r2SCAN gives Nb2Pd3Se8 (space group Pbam) (at 600 kelvin) a wavenumber below which vibrational modes carry 50% of the heat current of 39 cm^-1 and a wavenumber below which vibrational modes carry 90% of the heat current of 98 cm^-1.

r²SCAN+rVV10 predicts that BiSeBr (space group Pnma) (at 300 kelvin) has a wavenumber below which vibrational modes carry 50% of the heat current of 24 cm^-1 and a wavenumber below which vibrational modes carry 90% of the heat current of 79 cm^-1.

r2SCAN gives Cu2GaBS4 (space group I-4) (at 300 kelvin) a wavenumber below which vibrational modes carry 50% of the heat current of 49 cm^-1 and a wavenumber below which vibrational modes carry 90% of the heat current of 80 cm^-1.

r2SCAN predicts that MgO (at 600 kelvin) has a wavenumber below which vibrational modes carry 50% of the heat current of 232 cm^-1 and a wavenumber below which vibrational modes carry 90% of the heat current of 417 cm^-1.

r2SCAN predicts that Rb2PtC2 (space group P-3m1) (at 600 kelvin) has a wavenumber below which vibrational modes carry 50% of the heat current of 90 cm^-1 and a wavenumber below which vibrational modes carry 90% of the heat current of 409 cm^-1.

r2SCAN predicts that CuZrTiO5 (space group P2_12_12_1) (at 300 kelvin) has a wavenumber below which vibrational modes carry 50% of the heat current of 62 cm^-1 and a wavenumber below which vibrational modes carry 90% of the heat current of 260 cm^-1.

r2SCAN predicts that CuPtPS2 (space group Cmc2_1) (at 300 kelvin) has a wavenumber below which vibrational modes carry 50% of the heat current of 53 cm^-1 and a wavenumber below which vibrational modes carry 90% of the heat current of 109 cm^-1.

r2SCAN gives ZnScGaO4 (space group R3m) (at 300 K) a wavenumber below which vibrational modes carry 50% of the heat current of 71 cm^-1 and a wavenumber below which vibrational modes carry 90% of the heat current of 206 cm^-1.

r2SCAN gives GdCu2O4 (space group C2/c) (at 600 kelvin) a wavenumber below which vibrational modes carry 50% of the heat current of 64 cm^-1 and a wavenumber below which vibrational modes carry 90% of the heat current of 166 cm^-1.

r2SCAN predicts that YRhTe (space group F-43m) (at 300 kelvin) has a wavenumber below which vibrational modes carry 50% of the heat current of 77 cm^-1 and a wavenumber below which vibrational modes carry 90% of the heat current of 122 cm^-1.

r²SCAN+U gives SrCo3(PO4)3 (space group Imma) (at 300 kelvin) a wavenumber below which vibrational modes carry 50% of the heat current of 59 cm^-1 and a wavenumber below which vibrational modes carry 90% of the heat current of 183 cm^-1.

r²SCAN+U predicts that MnTiTeO6 (space group P-31c) (at 600 kelvin) has a wavenumber below which vibrational modes carry 50% of the heat current of 71 cm^-1 and a wavenumber below which vibrational modes carry 90% of the heat current of 252 cm^-1.